Computed values

Calculations on Ir on Si's site in beta-Si3N4 [P63/m] (charge -2, spin 1/2, about C1 symmetry, nucleus: Ir with 5 N at 2.01 to 2.43 Å, part of the defect and with the most spin) with r2SCAN on HSE06 geometries (remark: transition-metal guests' couplings missed their lab check; the ground state is unsure; the orbital term is left out, and may be large; the isotropic part lacks core polarization; in a test radical the isotropic part was over 25% off the all-electron value) yield an anisotropic ¹⁹³Ir hyperfine constant b (A∥ = a + 2b) of 23.5 MHz. With HSE06, we obtain for a near-interface Ga dangling bond backed by three N, SiO2 on GaN(1-100) (0.7 Å into the GaN from interface 1, total charge +1, reaction: Ga-H + H on an anion → bare Ga + H2) (remark: one path at one site in one model; the H2 is bound to the site; not checked against measurements) an energy of the initial configuration referenced to the lone neutral dangling bond, a free H2 molecule and a hole at the GaN VBM of -3.06 eV, an energy of the transition state measured from the separated neutral dangling bond, H2 gas molecule and hole at the top of the GaN valence band of -2.79 eV and a relative energy of the final state (zero = isolated neutral dangling bond + H2 gas + hole at EV of GaN) of -2.84 eV. Calculations on a shorted capacitor of wurtzite Ga0.67Sc0.33N (0001) between C-ended TiC(111) electrodes (8 cation planes thick, ordered alloy with zigzag chains of the rarer cation, rock-salt TiC strained to fit the film, single domain) with LDA on r2SCAN+rVV10 geometries (remark: the same calculation in HSE06 missed its lab check; the electrode is strained by up to 6.3%; an electrode reconstructed; an interface reacted) yield an EC − EF at the interface that the polarisation points away from of 1.30 eV, an electron barrier height for polarization directed toward the interface of 1.41 eV, a hole Schottky barrier height with polarization pointing away from the interface of 1.80 eV and a hole Schottky barrier height with polarization pointing toward the interface of 1.69 eV. Calculations on N substituting for O paired with Mg substituting for Hf in HfZrO4 [Pc] (polar orthorhombic phase, Hf and Zr in alternate (001) planes, charge +2, spin 1/2, on the O site with 2 Hf and 1 Zr at a mean 2.11 Å, about C1 symmetry, nucleus: O with 2 Hf at 2.12 to 2.21 Å and 2 Zr at 2.13 to 2.29 Å, 2.56 Å from the atom with the most spin) with r2SCAN on HSE06 geometries (remark: in a test radical the isotropic part was over 25% off the all-electron value) yield an isotropic hyperfine interaction with the oxygen-17 nucleus of -6.73 MHz and an A_dip(¹⁷O) (A∥ = A_iso + 2A_dip) of -3.13 MHz. With rev-vdW-DF2//r2SCAN+rVV10, we obtain for the reaction Mn* + PEt3(g) → Mn(PEt3)* at a top Mn atom (originally bonded to 5 Cl) on MnCl2(10-14) (1.58 nm² cell) (remark: not checked against measurements) a reaction energy for uptake of the ligand of -1.34 eV. Calculations on tin replacing nickel at a Σ9 (221)/[1-10] symmetrical tilt grain boundary in NiAl with the CsCl structure (areal solute density 1.35 atoms/nm²) with r2SCAN (remark: not checked against measurements; a lower structure may exist) yield a segregation energy from the same sort of site in bulk NiAl (negative if bound) at the most stable site of -1.95 eV. With TASK on r2SCAN geometries, we obtain for Li-doped ZnSe (F-43m, 6.25% of Zn sites substituted, 1.4×10²¹ cm⁻³) (periodic neutral impurities, r2SCAN lattice of the undoped host, spin-orbit coupling neglected) (remark: the same calculation in HSE06 missed its lab check) an optical band gap widening of 0.556 eV, an optical (conductivity) effective mass of holes of 0.770 m_0 and a bare free-carrier plasmon energy of 1.57 eV. With HISS, we obtain for F substituting for O in theta-Al2O3 (oxygen site having 3 aluminum neighbours, mean distance 1.79 Å, excess of spin-up over spin-down worth 0 μB at charge +1 and 1 μB at charge 0, charge +1 relaxed to a metastable form) (remark: one charge is never the lowest (negative U); this method missed its lab check) a (+/0) level relative to the valence band maximum of 6.76 eV and a (+/0) level's depth below the conduction band minimum of 1.08 eV. With LAK on r2SCAN geometries, we obtain for an O atom (bonded to 4 In; 2.91 Å from the defect) at an O vacancy with one H 3.9 Å away (charge +1; as H on metal; the missing O was bonded to 1 In and 3 Zn; the metals nearest to the vacant site are Zn at 2.0 Å, Zn at 2.1 Å, Zn at 2.4 Å, In at 2.5 Å and In at 3.0 Å) in amorphous 3:1:1 indium-gallium-zinc oxide (remark: such values missed their lab check; a learned potential made the glass) a ¹⁷O quadrupolar coupling constant C_Q of 2.97 MHz. With RPBE//rev-vdW-DF2, we obtain for the reaction Ir(cod)(Cp)* → Ir(cyclo[CH2CH2CHCHCH2CHCHCH])(Cp)* + H* on Ir(100) (cod: 1,5-cyclooctadiene) a transition-state energy relative to the adsorbed reactant of 0.92 eV and a transition-state energy relative to the gas-phase reactant of 0.86 eV. Calculations on interstitial H near the interface of SiO2 on Si0.5Ge0.5(001) strained to Si (0.6 Å into the amorphous SiO2 from interface 1, bonded to 1 Si at charge +1, bonded to 1 Si at charge -1, Fermi level at the VBM of Si0.5Ge0.5, against H2 molecules) with HSE06 (remark: one site in one model; includes a wider rearrangement of the stack; its rebonding leaves an atom further out short of a bond; not checked against measurements) yield an E_f (q = 0) of 0.39 eV and an E_f (q = -1) of 1.09 eV. Calculations on H loss from CH3CH(CH2)CH3* to give CH3C(CH2)CH3* and H* on the Al-terminated (001) facet of θ-CuAl2 already covered by 8.2 N adatoms per nm² (lateral cell area: 1.46 nm²) with rev-vdW-DF2 (remark: this method missed its lab check on clean surfaces' barriers; the surface itself rearranges; the layer rearranges into a higher form than its reference, and a lower one may exist; the layer rearranges into a lower form than its reference; the layer has a lower arrangement that the search missed; the search may have missed a lower arrangement of the layer; may include a further rebuilding of the surface) yield an activation barrier for the back reaction starting from separately adsorbed products of 1.04 eV. Calculations on tetragonal TaAl3 [I4/mmm] (D0₂₂, [001] uniaxial compression, all other stress components zero) with RPBE (remark: not checked against measurements) yield a first-peak true compressive stress of the perfect crystal of 31.6 GPa and a compressive ε_eng at σ_peak of 14 %. Calculations on vanadium substituting for Si paired with a Si-on-C antisite defect in 4H-SiC (4H polytype, charge 0, spin 1/2, on the quasi-cubic site of C and the quasi-cubic site of Si, about C1 symmetry, nucleus: V with 4 C at 1.90 to 2.40 Å and 2 Si at 2.28 to 2.61 Å, part of the defect and with the most spin) with HSE06 (remark: not checked against measurements) yield a ⁵¹V nuclear quadrupole coupling constant (NQCC) of 3.88 MHz and a nuclear quadrupole coupling asymmetry η of 0.70. With B3LYP-D4/C-PCM, we obtain for the first transition state of In-O bond breaking in the aqueous etching of In2O3 by HF (modeled with the In(OH)F(H2O)-OIn(OH)2(H2O) cluster) (3 further explicit waters, etchant at 1 mol/L, a path on which the metal first binds the new group; at this point: In-F forms) an In···F distance for the bond being formed of 2.480 Å and a forming bond–leaving group bond angle of 79 °. Calculations on S substituting for O paired with C substituting for O in monoclinic HfO2 [P2_1/c] (charge +1, spin 1/2, on the O site with 3 Hf at a mean 2.08 Å and the O site with 3 Hf at a mean 2.08 Å, about C1 symmetry, nucleus: O with 3 Hf at 2.04 to 2.14 Å, 2.77 Å from the atom with the most spin) with HSE06 yield a principal component of A(¹⁷O) with the smallest absolute value of -5.85 MHz, an intermediate-magnitude principal value of the ¹⁷O hyperfine tensor of -6.06 MHz, a largest-magnitude principal value of the ¹⁷O hyperfine tensor of -15.7 MHz and a core correction A1c to the ¹⁷O Fermi-contact hyperfine coupling of 2.34 MHz. Calculations on interstitial Co in amorphous GeS2 (q = +3 e, Fermi level in mid-gap, arithmetic mean over the global-minimum sites of the cells) with HSE06 on r2SCAN geometries (remark: not checked against measurements; a learned potential made the glass; the guest binds to a flaw of the glass in some cells; charge or spin leaves the guest in some cells; an electronic state is unsure) yield a solution energy relative to a free Co atom of -0.72 eV. Calculations on Fe on Ga's site next to In on Ga's site in wurtzite GaN [P63mc] (charge +1, spin 2, about Cs symmetry) with DD-PBE0 on HSE06 geometries yield a total spin population on the Fe atoms of 3.65 electrons, a total spin population on the Ga atoms of 0.13 electrons, a total spin population on the In atoms of 0.00 electrons and a total spin population on the N atoms of 0.21 electrons. With r2SCAN+rVV10, we obtain for a bilayer of SnSSe (S-Sn-Se from the bottom) on PtSe2 midway between AbC AcB and AbC BaC stacking (sites lettered from the bottom, anions in capitals, strained to a common lattice) (remark: not checked against measurements) an E − E(AbC AcB) of 11.82 meV per unit cell, a vertical distance between the nearest atomic planes of adjacent layers of 3.176 Å and an electrostatic potential jump from the vacuum below to the vacuum above of 335.2 mV. Calculations on an O-site vacancy paired with Al substituting for Y in cubic Y2O3 (charge -1, spin 1/2, on the Y site with 6 O at a mean 2.28 Å, about C1 symmetry, nucleus: Y with 5 O at 2.24 to 2.36 Å, with the most spin) with HSE06 (remark: hardly checked against measurements for such a metal; the orbital term is left out, and may be large; the isotropic part lacks core polarization) yield a smallest-magnitude principal value of the ⁸⁹Y hyperfine tensor of -10.9 MHz, a ⁸⁹Y HFC principal value (middle in magnitude) of -15.7 MHz and a largest-magnitude principal value of the ⁸⁹Y hyperfine tensor of -25.6 MHz. With B3LYP-D4/C-PCM with no outer waters, we obtain for the [V(C2H6O7P2)(H2O)4]⁺ cation in water (octahedral, triplet, ligand bound by 2 phosphoryl O, protonated at alcohol O and phosphoryl O ×2; ligand, in any protonation state: 1-hydroxyethane-1,1-diphosphonate) a minimum bond length between V and the ligand's phosphoryl O of 1.948 Å, a longest V–O(phosphoryl) distance of 1.971 Å, a distance from V to the nearest coordinated water oxygen of 2.048 Å and a longest V–OH2 bond length of 2.066 Å. Calculations on the gas-phase abstraction Rh(acac)3 + CH3 → Rh(CH3C(O)CHC(CH2)O)(acac)2 + CH4 (acac: acetylacetonate) with ωB97M-V//ωB97X-D3(BJ) (remark: this method missed its lab check on transition metals' reaction enthalpies) yield a molar reaction enthalpy ΔrH at T = 298 K of -41.6 kJ/mol, a Gibbs free energy of reaction at 100 °C and 1 bar of -42.8 kJ/mol, a Gibbs free energy of reaction at 200 °C and 1 bar of -43.3 kJ/mol, a Gibbs free energy of reaction at 300 °C and 1 bar of -43.8 kJ/mol and a Gibbs free energy of reaction at 400 °C and 1 bar of -44.4 kJ/mol. With HSE06 on r2SCAN geometries, we obtain for a Zn atom (bonded to 3 O and 1 H; to 4 O without the defect; 1.86 Å from the defect) at an O vacancy holding two H (charge +2; as one H on metal and a hydroxyl; the missing O was bonded to 1 Ga and 3 Zn; nearest metals Ga at 1.8 Å, Zn at 1.9 Å, Zn at 2.5 Å, Ga at 3.2 Å and Zn at 3.2 Å) in amorphous oxide of Ga and Zn in the atomic ratio 1:5 (remark: such values missed their lab check; a learned potential made the glass) a ⁶⁷Zn quadrupole coupling C_Q (eQV_zz/h) of -37.2 MHz. Calculations on Hf0.5Zr0.5O2 in the tetragonal P42/nmc structure with Al replacing 6.25% of the cations and H replacing 3.12% of the anions (unstressed, disorder represented by a single Hf15Zr15Al2O62H2 quasirandom cell) with r2SCAN+rVV10 (remark: the tetragonal cell is distorted, and is tetragonal only on average) yield an effective coordination number (ECN) of O of 3.1, an average length of bonds to O of 2.103 Å, an effective coordination number (ECN) of H of 3.0 and an average length of bonds to H of 2.134 Å.